First-principles data

Crystal & Symmetry & Method & Formation energy from the elements [eV atom⁻¹] \\
\hline
LaPt3Be2 & Cmmm & DFT (r2SCAN) & -0.85 \\
Bi$_2$GeO$_8$Te & I-4 & DFT (r2SCAN) & -1.30 \\
Ca$_7$N$_{10}$ & C2/m & DFT (r2SCAN) & -0.72 \\
Ge$_4$Ni$_{17}$Si$_3$Ti$_6$ & Fmm2 & DFT (r2SCAN) & -0.58 \\
Bi$_2$MgO$_4$ & P4$_2$/mbc & r²SCAN+rVV10 & -1.80 \\
Ba$_{12}$S$_{28}$SnZn$_{11}$Zr$_2$ & Fmm2 & HSEsol & -1.66 \\
Co4GeAs3 & Pm & DFT (r2SCAN) & -0.18 \\
K2NiF4-type Ba$_2$O$_4$Sn & - & DFT (r2SCAN) & -2.61 \\